Calculated properties

Task: estimate the PBEsol on r2SCAN geometries result for F on O's site (1.4 Å outside the electrode's outer plane that the polarization points away from; nearest its centre are F at 0.0 Å, Ti at 2.2 Å and Ti at 2.2 Å) in a stack of orthorhombic Hf0.5Zr0.5O2 between TiN(111) electrodes (remark: atoms' shifts narrowly missed their lab check; one small model of the interface; atoms move off their sites; the stack's own moments are left out).
Answer: initial-state N 1s binding-energy shift caused by the defect (one atom 3.2 Å from the defect's centre) 0.02 eV, initial-state N 1s binding-energy shift caused by the defect (one atom 3.3 Å from the defect's centre) 0.04 eV, initial-state Ti 2p binding-energy shift caused by the defect (one atom 3.3 Å from the defect's centre) -0.01 eV and initial-state O 1s binding-energy shift caused by the defect (one atom 3.4 Å from the defect's centre) 0.05 eV

Task: estimate the r2SCAN result for an In vacancy near the interface of HfO2 on In-terminated InAs(001) (0.2 Å into the InAs from interface 2, the lower cation-terminated (001) face of InAs against HfO2, at a site bonded to 2 As + 3 O, Fermi level at the VBM of InAs, against tetragonal In) (remark: one site in one model; includes a wider rearrangement of the stack; the defect moves or rebonds away from this site; not checked against measurements).
Answer: formation energy (charge -1) 2.35 eV and formation energy (charge -2) 2.81 eV

Task: estimate the PBEsol + Kubo-Greenwood result for amorphous W72B18N10 (melt-quenched, atoms at rest) (remark: the same calculation in r2SCAN missed its lab check on glasses; a learned potential made the glass).
Answer: residual resistivity 157 μΩ cm

Q: What does r2SCAN+rVV10 give for one H2O molecule in As<sub>2</sub>Se<sub>3</sub> (amorphous) (saddle point at a single cell's diffusion bottleneck, whose center is 2.07 Å from the closest atom of the guest-free glass, closest contact d(H–Se) = 2.15 Å) (remark: a learned potential made the glass; one of the path's saddles is unconfirmed, so the barrier may be too low; a lower path may be missing)?
A: The harmonic wavenumber of the guest with the glass held still (7th highest mode) is 270 cm-1 and the harmonic wavenumber of the guest with the glass held still (8th highest mode) is 210 cm-1.

Q: What does HSE06-D3(BJ)//r2SCAN+rVV10 give for the reaction In* + CH3SH(g) → In(SCH3)* + H* (on O) at a top In atom (originally bonded to 5 O) on bare bixbyite In2O3(111) (1.78 nm² cell) (remark: not checked against measurements; a state may be metastable)?
A: The reaction energy of the ligand's uptake is -1.65 eV.

Task: estimate the binary-encounter-Bethe (BEB) theory on G0W0 levels//ωB97X-D3(BJ) result for gaseous PMe2(NiPr2) (name: (diisopropylamino)dimethylphosphine) (remark: this method missed its lab check).
Answer: peak total electron-impact ionization cross section 30.9 Å²

Task: estimate the r2SCAN on HSE06 geometries result for the carbon–chlorine complex (C<sub>O</sub>–Cl<sub>O</sub>) in monoclinic Ga<sub>2</sub>O<sub>3</sub> (charge 0, spin 1/2, on the O site with 3 Ga at a mean 1.91 Å and the O site with 4 Ga at a mean 2.01 Å, about Cs symmetry, nucleus: O with 3 Ga at 1.83 to 1.96 Å, 2.98 Å from the atom with the most spin, mean of 2 alike) (remark: this charge is never the stable one).
Answer: quadrupole coupling eQVzz/h of ¹⁷O 5.32 MHz and net spin on the atom (in its Voronoi cell) 0.039 electrons

Task: estimate the HSE06 on r2SCAN+rVV10 geometries result for polar orthorhombic HfO<sub>2</sub> (space group Pca2_1) with 6.25% of the cations replaced by Al and 6.25% by Ta (biaxially strained (0%) (001) film, single Hf<sub>28</sub>Al<sub>2</sub>Ta<sub>2</sub>O<sub>64</sub> SQS, coherent polarization reversal, O-crossing path through Pbcm (cation planes traversed)) (remark: not checked against measurements).
Answer: switching barrier 193.6 meV per formula unit

Q: What does HSE06 on r2SCAN+rVV10 geometries give for strontium and tungsten co-doped tetragonal-phase ZrO<sub>2</sub> (P42/nmc), at 6.25% and 6.25% of cation sites, respectively (stress-free, Zr<sub>28</sub>Sr<sub>2</sub>W<sub>2</sub>O<sub>64</sub> SQS supercell, one configuration) (remark: not checked against measurements)?
A: The calculated band gap (counting any defect levels) is 4.22 eV.

Q: What does optB88-vdW on rev-vdW-DF2 geometries give for an ordered monolayer of the carboxylic acid C7HF5O2 (R-COOH → RCOO* + ½ H2, R = pentafluorophenyl) on bare Au(111) (3.92 molecules per nm², 2 per cell) (remark: not checked against measurements; without the herringbone reconstruction)?
A: The reaction energy per molecule (from the uncoated surface and the gas, negative if favourable) is -0.46 eV.

Q: What does rev-vdW-DF2 give for the band of the up-and-down vibration of H bonded to three Ru (one mode per cell) at the reacting site after the step Me* → CH2* + H* (earlier: Me is adsorbed alone) on Ru(0001) (clean) (slab model with a cell area of 1.0 nm²) (remark: not checked against measurements; the product may have lower forms)?
A: The infrared intensity (per cell, field normal to the surface) is 0.1 km/mol.

Task: estimate the transition-state theory with Eckart tunneling on r2SCAN-D4//ωB97X-D3(BJ) result for the gas-phase conversion of GeCl<sub>3</sub>NH<sub>2</sub> to GeCl<sub>2</sub>(NH<sub>2</sub>)<sub>2</sub> via protonolysis by NH<sub>3</sub> with release of HCl (remark: the same calculation in ωB97M-V missed its lab check on rates).
Answer: log10 of the rate constant in cm³ molecule⁻¹ s⁻¹ (100 °C, high-pressure limit) -17.9, log10 of the rate constant in cm³ molecule⁻¹ s⁻¹ (200 °C, high-pressure limit) -17.1, log10 of the rate constant in cm³ molecule⁻¹ s⁻¹ (300 °C, high-pressure limit) -16.6 and log10 of the rate constant in cm³ molecule⁻¹ s⁻¹ (400 °C, high-pressure limit) -16.2

Q: What does HSE06 give for V_O near the interface of orthorhombic Hf<sub>0.5</sub>Zr<sub>0.5</sub>O<sub>2</sub> with its (100) face on amorphous Al<sub>2</sub>O<sub>3</sub> (interface 1 + 5.9 Å into o-Hf<sub>0.5</sub>Zr<sub>0.5</sub>O<sub>2</sub>, 1 hafnium + 2 zirconium neighbours) (remark: one site in one model; the defect moves or rebonds away from this site; this method missed its lab check)?
A: The transition level above valence band of orthorhombic Hf0.5Zr0.5O2 (+2/0) is 4.49 eV, the transition level below conduction band of orthorhombic Hf0.5Zr0.5O2 (+2/0) is 1.07 eV, the transition level above valence band of amorphous Al2O3 (+2/0) is 4.28 eV and the transition level below conduction band of amorphous Al2O3 (+2/0) is 1.16 eV.

Task: estimate the r2SCAN+rVV10 result for a C atom (in C6H17N2OZr; bonded to 2 H, N and C; one of 2 alike) of the adsorbed product of the step O-Zr(NEtMe)3* + H2O → O-Zr(NEtMe)2(OH)* + HNEtMe (earlier: Zr(NEtMe)4 binds at O-H and loses NEtMe as HNEtMe) on hydroxylated (0001) surface of hexagonal La<sub>2</sub>O<sub>3</sub> with 10.0 OH groups per nm² (coverage 0.83 × 10¹⁴ cm⁻²) (remark: one of several forms of this termination; the surface is metastable, as it has a lower form; the product may have lower forms).
Answer: shortest bond length C-H 1.10 Å, longest bond length C-H 1.11 Å, bond length C-N 1.45 Å, bond length C-C 1.53 Å and height above the adsorbate-free surface's top heavy atom 2.6 Å

Task: estimate the r2SCAN result for an O atom (bonded to 3 Ga; 3.44 Å from the defect) at an O vacancy (charge 0; the missing O was bonded to 2 Ga; nearest metals Ga at 1.7 Å, Ga at 1.7 Å, Zn at 2.7 Å, Ga at 2.9 Å and Zn at 3.1 Å) in amorphous In-Ga-Zn-O (In:Ga:Zn = 1:4:1) (remark: not checked against measurements; a learned potential made the glass; with the core hole its sign may differ).
Answer: initial-state O 1s binding-energy shift (relative to its element's mean in the defect-free film) 0.06 eV and initial-state O 1s binding-energy shift (relative to the same atom without the defect) 0.05 eV

Q: What does rev-vdW-DF2 give for the reaction Ti(CH3)2Cp2* + H* → Ti(CH3)2(Cp)* + CpH* on Si/Ti-terminated Ti5Si3(0001) (remark: this method puts whole depositions too far uphill; the program warned about an electronic state)?
A: The reaction energy (each species adsorbed separately) is -1.13 eV.

Q: What does PBEsol + harmonic transition-state theory on rescaled r2SCAN geometries and vibrations give for O migration by the interstitial mechanism in RuTi in Pm-3m (under 1 bar each of H2O and H2, as if the solution stayed dilute and no compound formed) (remark: not checked against measurements)?
A: The log10 of the permeability in atoms/(m s) (100 °C) is -16.0, the log10 of the permeability in atoms/(m s) (400 °C) is 0.4 and the log10 of the permeability in atoms/(m s) (800 °C) is 8.2.

Task: estimate the HSE06 on r2SCAN geometries result for a Zn atom (neighbours O at 1.86, 1.88 and 1.91 Å; nearest metal Ga at 3.06 Å; 4.64 Å from the defect) at an O vacancy with two H 3.0 Å away (charge +1; as H2; the missing O was bonded to 1 Ga and 2 Zn; the metals nearest to the vacant site are Ga at 1.8 Å, Zn at 2.6 Å, Zn at 2.8 Å, In at 3.1 Å and Ga at 3.7 Å) in low-density amorphous InGaZnO<sub>4</sub> (4.75 g/cm³) (remark: a learned potential made the glass; the structure isn't a minimum in HSE06; this form is never the stable one in HSE06).
Answer: net s spin on the atom (in its PAW sphere) 0.004 electrons, net p spin on the atom (in its PAW sphere) 0.003 electrons and net d spin on the atom (in its PAW sphere) 0.001 electrons

Task: estimate the RPBE//rev-vdW-DF2 result for the elementary step HCOOH* + I* ⟶ HCOO* + HI* on I-precovered Mo(321) at 5.4 I per nm² (periodic surface cell of 1.11 square nanometres) (remark: not checked against measurements; the layer rearranges into a higher form than its reference, and a lower one may exist).
Answer: reaction energy (each species adsorbed separately) -0.25 eV

Task: estimate the ωB97M-V/SMD//B3LYP-D4 result for the third transition state in the aqueous cleavage of the Si-O bond of Si(CH3)F2-OSiH3 (a cluster model of a low-k organosilicate) by acid hydrolysis with H3O⁺ (3 further explicit waters, etchant at 1 mol/L, associative path; at this point: Si-O breaks and H transfer).
Answer: Si-O Wiberg bond order (bond to the leaving group) 0.30, intrinsic atomic orbital charge on the central Si 1.91 e and intrinsic atomic orbital charge on the leaving O -0.84 e

Task: estimate the r2SCAN+rVV10 result for the reaction GeH3SiH3(g) + H* → GeH3* + SiH4(g) (exchange with a surface group; the molecule's Ge atom gives one of its own H atoms to the leaving group, and takes the surface's) at a surface Ge atom next to Si on (2×1) phase of H-capped Si(001) (computational cell spanning 2.36 nm^2).
Answer: zero-point correction to the activation barrier (from the adsorbed state) -0.07 eV, zero-point correction to the transition-state energy (relative to the separated reactants) -0.04 eV, zero-point correction to the adsorption energy before reaction 0.03 eV and zero-point correction to the reaction energy (from the separated reactants to the separated products) -0.01 eV

Task: estimate the HSE06 result for substitutional iron (Fe_Ga) with additional hydrogen near the a-HfO<sub>2</sub>/a-InGaZnO<sub>4</sub> heterointerface (at a depth of 2.9 Å in amorphous InGaZnO<sub>4</sub> from interface 1) (remark: one site in one model).
Answer: net spin moment (charge state +2) 4 μB and largest Hirshfeld spin of one atom, on Fe (charge state +2) 3.42 μB

Q: What does DD-PBE0 on HSE06 geometries give for B on Si's site next to Ti on Si's site in β-Si3N4 in P63/m (charge 0, spin 1/2, about Cs symmetry, nucleus: Ti with 4 N at 1.86 to 1.96 Å, part of the defect, 1.96 Å from the atom with the most spin) (remark: transition-metal guests' couplings missed their lab check)?
A: The isotropic ⁴⁷Ti hyperfine coupling a is 6.12 MHz and the axial ⁴⁷Ti hyperfine coupling b (A∥ = a + 2b) is -1.14 MHz.

Task: estimate the r2SCAN result for an Au atom inserted into amorphous Ti<sub>47</sub>N<sub>33</sub>O<sub>20</sub> (optimized from starting points in the largest free-volume pockets, avg. over sites) (remark: this method missed its lab check; a learned potential made the glass; other atoms move most in some hops; single hops understate the barrier to diffusion).
Answer: barrier of the easiest single hop 1.51 eV and solution energy at the easiest hop's saddle (against bulk Au) 3.14 eV